With MACE-MPA-0 (machine-learned potential), we obtain for Na₂TaNbO₆ (space group No. 146) a bulk modulus B0 of 111 GPa.
Calculations on the (010) surface of Ag2CuZn3 (space group Cmmm) (19.0 Å film) with DFT-r2SCAN yield a mean nearest-neighbor separation of 2.590 Å, a slab thickness between the outermost nuclei of 17.23 Å and a minimum nearest-neighbour distance of 2.509 Å.
Calculations on Br_{Te} (site 3 of 6) in BiInSb₂Te₆ (space group No. 8) (1/18 substitution) with HSE06+D3(BJ) (remark: doubtful: it includes the strain energy of another functional's geometry) yield a substitutional energy of -0.29 eV.
With DFT-PBEsol, we obtain for the (111) facet of Pd₆Zn₂B (space group No. 225) (13.7 Å thick film) a DOS near EF (about ±0.2 eV) of 0.301 states/eV per atom.